{"compound": "orthorhombic HfSnO₄", "space_group": "Pnc2, no. 30", "method": "MACE-MPA-0 (machine-learned potential)", "mixing energy relative to SnO₂ and HfO₂ in the Pbcn structure [meV/atom]": 30.80}